Calculated properties

formula & space group & method & remark & result \\
\hline
Sr2TiO3F2 & P4/nmm & DFT (PBEsol) & - & hole effective mass (harmonic mean over directions) 1.463 m_0; G$_H$ 41.75 GPa; Young's modulus (Voigt–Reuss–Hill average) 109.6 GPa; elastic modulus C$_{11}$ 174.4 GPa; elastic modulus C$_{12}$ 69.71 GPa \\
Mg$_2$O$_7$Si$_2$Sr & No. 44 & AK13 & doubtful & hole effective mass (harmonic mean over directions) 3.871 m_0 \\
Ga$_2$MnO$_4$ & No. 82 & EV93 & doubtful & hole effective mass (harmonic mean over directions) 5.061 m_0 \\
CdHg$_2$Te$_4$Zn & No. 82 & r²SCAN+D3(BJ)-ATM & - & hole effective mass (harmonic mean over directions) 0.102 m_0 \\
ZnHgSnGeP4 & I-4 & DFT (PBEsol) & - & hole effective mass (harmonic mean over directions) 0.114 m_0; G$_H$ 40.02 GPa; Young's modulus (Voigt–Reuss–Hill average) 101.8 GPa; elastic modulus C$_{11}$ 110.1 GPa; elastic modulus C$_{12}$ 56.62 GPa; elastic modulus C$_{13}$ 56.82 GPa \\
BaO$_8$SrW$_2$ & No. 82 & r2SCAN meta-GGA & - & hole effective mass (harmonic mean over directions) 2.742 m_0; ω$_{max}$(Γ) of the simulation cell 938.5 cm-1; mixing enthalpy with respect to I41/a BaWO$_4$ and I41/a SrWO$_4$ 10.12 meV per atom \\
CsLi2LaI6 & R3 & r2SCAN meta-GGA & doubtful & hole effective mass (harmonic mean over directions) 1.603 m_0 \\
InB3N4 & Cm & DFT (PBEsol) & doubtful & hole effective mass (harmonic mean over directions) 0.927 m_0 \\
Ba$_2$Bi$_2$Mg & No. 36 & vdW-DF-cx & - & hole effective mass (harmonic mean over directions) 0.176 m_0 \\
BaSrAuP & F-43m & DFT (PBEsol) & - & hole effective mass (harmonic mean over directions) 0.240 m_0; G$_H$ 25.54 GPa; Young's modulus (Voigt–Reuss–Hill average) 64.89 GPa; elastic modulus C$_{11}$ 94.57 GPa; elastic modulus C$_{12}$ 23.37 GPa \\
AlGaSb$_2$ & No. 122 & DFT (PBEsol) & - & hole effective mass (harmonic mean over directions) 0.104 m_0; G$_H$ 30.02 GPa; Young's modulus (Voigt–Reuss–Hill average) 75.79 GPa; energy difference ΔE with respect to the P$\bar{4}$m2 phase -3.78 meV per atom; Hill-averaged Poisson ratio 0.262 \\
AsGa$_2$In$_2$Sb$_3$ & No. 115 & HSE06 hybrid DFT & doubtful: the gap is so narrow that the bands may be inverted & hole effective mass (harmonic mean over directions) 0.047 m_0 \\
BaO$_6$Pt$_2$Sr & No. 38 & DFT-LDA & doubtful & hole effective mass (harmonic mean over directions) 1.902 m_0 \\
MgS$_2$SeZn$_2$ & No. 156 & DFT (PBEsol) & - & hole effective mass (harmonic mean over directions) 0.356 m_0; G$_H$ 25.50 GPa; Young's modulus (Voigt–Reuss–Hill average) 67.83 GPa; elastic modulus C$_{11}$ 109.0 GPa; elastic modulus C$_{12}$ 49.02 GPa \\
AgAl$_2$CuO$_4$ & No. 187 & r2SCAN meta-GGA & doubtful & hole effective mass (harmonic mean over directions) 6.433 m_0 \\
Au$_2$Cs$_3$P$_2$Rb & No. 6 & PBEsol+D3(BJ) & - & hole effective mass (harmonic mean over directions) 0.987 m_0 \\
HgZn3TeS3 & Cm & WC & - & hole effective mass (harmonic mean over directions) 0.265 m_0; mixing enthalpy with respect to Cm HgZn$_3$S$_4$ and Cm HgZn$_3$Te$_4$ 25.86 meV per atom \\
GePd$_2$S$_6$Si & No. 8 & r²SCAN+rVV10 & - & hole effective mass (harmonic mean over directions) 1.004 m_0; ω$_{max}$(Γ) of the simulation cell 551.2 cm-1; mixing enthalpy with respect to C2/m PdGeS$_3$ and C2/m PdSiS$_3$ 0.929 meV per atom \\
Cl$_6$Fr$_2$InTl$_3$ & No. 38 & DFT (PBEsol) & - & hole effective mass (harmonic mean over directions) 0.618 m_0 \\
GePb$_3$S$_4$ & No. 166 & BEEF-vdW & doubtful & hole effective mass (harmonic mean over directions) 0.154 m_0 \\
Li$_2$SSe$_2$Si & No. 44 & TPSS & - & hole effective mass (harmonic mean over directions) 0.742 m_0 \\
Ag$_3$AsS$_4$ & No. 121 & BEEF-vdW & doubtful & hole effective mass (harmonic mean over directions) 1.021 m_0 \\
Ag$_4$Ba$_3$Se$_6$Sr & No. 8 & r2SCAN meta-GGA & - & hole effective mass (harmonic mean over directions) 0.505 m_0; mixing enthalpy with respect to C2/m Ba$_2$Ag$_2$Se$_3$ and C2/m Sr$_2$Ag$_2$Se$_3$ -7.657 meV per atom \\
KLuO$_2$ & No. 160 & r2SCAN meta-GGA & doubtful & hole effective mass (harmonic mean over directions) 1.194 m_0 \\